r²SCAN run on TiTaB2 in R-3m, No. 166 (remark: doubtful: it includes the strain energy of another functional's geometry) finished: formation energy = -0.6 eV/atom
SevenNet-l3i5 (machine-learned potential) run on lithium gallate in Cmmm, No. 65 finished: formation energy = -2.0 eV/atom
PW91 run on HfZrSiO6 in P3m1, No. 156 finished: formation energy = -2.9 eV/atom
GGA-PBEsol run on Hf2ZrNbSi4 in Pmm2 finished: formation energy = -0.5 eV/atom
SevenNet-0+D3(BJ) (machine-learned potential) run on titanium orthosilicate in P-6m2, No. 187 finished: formation energy = -2.9 eV/atom
TPSS run on AgSbV2O6 in R3 (remark: doubtful: it includes the strain energy of another functional's geometry) finished: formation energy = -1.7 eV/atom
SCAN run on rock-salt MgS in Fm-3m finished: formation energy = -1.7 eV/atom; vs measured: formation enthalpy -346 kJ/mol (298.15 K)
LAK run on nickel monosilicide in P63/mmc, No. 194 (remark: doubtful: it includes the strain energy of another functional's geometry) finished: formation energy = 0.2 eV/atom; vs measured: NiSi (Pnma): formation enthalpy -85.772 kJ/mol, or -0.44448 eV/atom
MACE-MPA-0 (machine-learned potential) run on MnMgSe2 in R3m, No. 160 (remark: not the ground state) finished: formation energy = -0.9 eV/atom
r²SCAN run on HfTaC2 in C2/m, No. 12, C2/m order finished: formation energy = -1.0 eV/atom
MACE-MPA-0 (machine-learned potential) run on Fe3PtCo4 in P4/mmm finished: formation energy = 0.0 eV/atom
r²SCAN run on Pt2BC2 in I4/mmm finished: formation energy = 0.9 eV/atom